Computed values

aluminium (Al) in Fm-3m, No. 225, Co_Al-O_i pair, 108-site supercell by r²SCAN (remark: not checked against measurements; too high if the lone guest has a lower state with a moment; may not be converged with the k-mesh; only an order of magnitude, with no vibrational entropy) -> common logarithm of the equilibrium pair formation constant at 100 °C (pairs over the product of unbound solutes, each normalised per host atom, at infinite dilution) 1.7, common logarithm of the equilibrium pair formation constant at 400 °C (pairs over the product of unbound solutes, each normalised per host atom, at infinite dilution) 1.6
W(CO)(PH3)⁻ formation through loss of neutral CO in DEA to gaseous W(CO)2(PH3) by CCSD(T)//ωB97X-D3(BJ) (remark: not checked against measurements; some of this molecule's thresholds have a large triples correction) -> 0 K thermochemical limit for the reaction 1.35 eV
H_O (one H on an O site) in amorphous In-Ga-Zn oxide with In:Ga:Zn = 2:1:3, mean over sites by HSE06 + transition-state theory with r²SCAN prefactors (remark: a learned potential made the glass; not checked against measurements; in r2SCAN it would probably ionise first at some sites) -> log10 of the rate in Hz at 100 °C for the lowest-barrier hop that takes H off a metal and into a hydroxyl, charge +1 -3.4, log10 of the rate in Hz at 250 °C for the lowest-barrier hop that takes H off a metal and into a hydroxyl, charge +1 1.3, log10 of the rate in Hz at 400 °C for the lowest-barrier hop that takes H off a metal and into a hydroxyl, charge +1 4.0
SiMe3F adsorbed on bare Si(100), with buckled dimers (p(2×2)), coverage 0.85 per nm², reacted: split into SiC3H9 (on Si) and F (on Si), 1 Si-F bond opened by RPBE-D3//r²SCAN+rVV10 (remark: the same calculation in r2SCAN+rVV10 missed its lab check; other products may be lower) -> reactive adsorption energy relative to the gas-phase molecule (negative = exothermic) -1.81 eV